Computed values

We ran r²SCAN on vacancy-assisted Si migration in Ta2C (P-3m1) (on Ta's site, paired with a vacancy of Ta, rich limits set by the pure elements or spontaneous vacancies, ignoring other compounds) (remark: this method missed its lab check; diffusion in real samples may be far faster) and found that its E_a for diffusion, equilibrium c_v, Ta-rich is 8.04 eV and its E_a for diffusion, equilibrium c_v, C-rich is 6.94 eV.
We ran RPBE on r2SCAN geometries on Au migration by the vacancy mechanism in Ti2N (P42/mnm) (on Ti's site, paired with a vacancy of Ti, rich limits set by the pure elements or spontaneous vacancies, ignoring other compounds) (remark: the same calculation in r2SCAN missed its lab check; diffusion in real samples may be far faster) and found that its E_a for diffusion, equilibrium c_v, Ti-rich is 4.27 eV and its E_a for diffusion, equilibrium c_v, N-rich is 2.50 eV.
We ran RPBE on r2SCAN geometries on W migration by the vacancy mechanism in TaSi2 (P6222) (on Ta's site, paired with a vacancy of Ta, rich limits set by the pure elements or spontaneous vacancies, ignoring other compounds) (remark: the same calculation in r2SCAN missed its lab check; a lower path may be missing; diffusion in real samples may be far faster) and found that its E_a for diffusion, equilibrium c_v, Ta-rich is 8.29 eV and its E_a for diffusion, equilibrium c_v, Si-rich is 6.95 eV.
When vacancy-assisted W migration in Mo2N (I41/amd) (on Mo's site, paired with a vacancy of Mo, rich limits set by the pure elements or spontaneous vacancies, ignoring other compounds) is calculated with optB86b-vdW on r2SCAN geometries (remark: the same calculation in r2SCAN missed its lab check; the host's order may not be its lowest; the perfect host can distort, which makes this less sure; may not be converged with the cell's size; a lower path may be missing; diffusion in real samples may be far faster), the E_a for diffusion, equilibrium c_v, Mo-rich is 3.19 eV and the E_a for diffusion, equilibrium c_v, N-rich is 2.94 eV.
We ran r²SCAN on vacancy-assisted Na migration in W (Im-3m) (on W's site, paired with a vacancy of W) (remark: this method missed its lab check on differences between solutes) and found that its Q with thermal equilibrium vacancies is 5.15 eV and its diffusion activation energy at constant vacancy concentration is 1.54 eV.
When Ni migration by the vacancy mechanism in WSi2 (I4/mmm) (on W's site, paired with a vacancy of W, rich limits set by the pure elements or spontaneous vacancies, ignoring other compounds) is calculated with optB86b-vdW on r2SCAN geometries (remark: the same calculation in r2SCAN missed its lab check; may not be converged with the cell's size; an upper bound; diffusion in real samples may be far faster), the E_a for diffusion, equilibrium c_v, W-rich is 9.00 eV and the E_a for diffusion, equilibrium c_v, Si-rich is 8.08 eV.
When vacancy-assisted Al migration in Ti5Si3 (P63/mcm) (on Ti's site, paired with a vacancy of Ti, rich limits set by the pure elements or spontaneous vacancies, ignoring other compounds) is calculated with r²SCAN (remark: this method missed its lab check; diffusion in real samples may be far faster), the E_a for diffusion, equilibrium c_v, Ti-rich is 5.34 eV and the E_a for diffusion, equilibrium c_v, Si-rich is 4.03 eV.
When vacancy-assisted Co migration in Al3Sc (Pm-3m) (on Al's site, paired with a vacancy of Al, rich limits set by the pure elements or spontaneous vacancies, ignoring other compounds) is calculated with RPBE on r2SCAN geometries (remark: the same calculation in r2SCAN missed its lab check; diffusion in real samples may be far faster), the E_a for diffusion, equilibrium c_v, Al-rich is 2.73 eV and the E_a for diffusion, equilibrium c_v, Sc-rich is 2.15 eV.
We ran r²SCAN on vacancy-assisted Mo migration in Re (P63/mmc) (on Re's site, paired with a vacancy of Re) (remark: this method missed its lab check on differences between solutes) and found that its Q with thermal equilibrium vacancies is 4.74 eV and its diffusion activation energy at constant vacancy concentration is 1.48 eV.
When vacancy-assisted Li migration in ZrN (Fm-3m) (on Zr's site, paired with a vacancy of Zr, rich limits set by the pure elements or spontaneous vacancies, ignoring other compounds) is calculated with PBEsol on r2SCAN geometries (remark: the same calculation in r2SCAN missed its lab check; diffusion in real samples may be far faster), the E_a for diffusion, equilibrium c_v, Zr-rich is 6.46 eV and the E_a for diffusion, equilibrium c_v, N-rich is 3.49 eV.
We ran r²SCAN on vacancy-assisted Cu migration in RuAl (Pm-3m) (on Al's site, paired with a vacancy of Al, rich limits set by the pure elements or spontaneous vacancies, ignoring other compounds) (remark: this method missed its lab check; a structure wasn't relaxed in its final electronic state; an upper bound; the vacancy wasn't relaxed in its final electronic state; diffusion in real samples may be far faster) and found that its E_a for diffusion, equilibrium c_v, Ru-rich is 5.58 eV and its E_a for diffusion, equilibrium c_v, Al-rich is 7.01 eV.
We ran optB86b-vdW on r2SCAN geometries on vacancy-assisted Al migration in TiN (Fm-3m) (on Ti's site, paired with a vacancy of Ti, rich limits set by the pure elements or spontaneous vacancies, ignoring other compounds) (remark: the same calculation in r2SCAN missed its lab check; diffusion in real samples may be far faster) and found that its E_a for diffusion, equilibrium c_v, Ti-rich is 6.20 eV and its E_a for diffusion, equilibrium c_v, N-rich is 3.69 eV.
When vacancy-assisted Si migration in Ir (Fm-3m) (on Ir's site, paired with a vacancy of Ir) is calculated with PBEsol on r2SCAN geometries (remark: the same calculation in r2SCAN missed its lab check on differences between solutes), the Q with thermal equilibrium vacancies is 3.60 eV and the diffusion activation energy at constant vacancy concentration is 1.76 eV.
We ran PBEsol on r2SCAN geometries on Mo migration by the vacancy mechanism in Ta2N (P-31m) (on Ta's site, paired with a vacancy of Ta, rich limits set by the pure elements or spontaneous vacancies, ignoring other compounds) (remark: the same calculation in r2SCAN missed its lab check; diffusion in real samples may be far faster) and found that its E_a for diffusion, equilibrium c_v, Ta-rich is 6.21 eV and its E_a for diffusion, equilibrium c_v, N-rich is 4.63 eV.
We ran PBEsol on r2SCAN geometries on vacancy-assisted Ru migration in CoSi2 (Fm-3m) (on Co's site, paired with a vacancy of Co, rich limits set by the pure elements or spontaneous vacancies, ignoring other compounds) (remark: the same calculation in r2SCAN missed its lab check; an upper bound; diffusion in real samples may be far faster) and found that its E_a for diffusion, equilibrium c_v, Co-rich is 4.40 eV and its E_a for diffusion, equilibrium c_v, Si-rich is 2.67 eV.
When Pd migration by the vacancy mechanism in TiSi2 (Fddd) (on Si's site, paired with a vacancy of Si, axes a < b < c, rich limits set by the pure elements or spontaneous vacancies, ignoring other compounds) is calculated with optB86b-vdW on r2SCAN geometries (remark: the same calculation in r2SCAN missed its lab check; an upper bound; diffusion in real samples may be far faster), the E_a for diffusion, equilibrium c_v, Ti-rich is 2.06 eV and the E_a for diffusion, equilibrium c_v, Si-rich is 2.88 eV.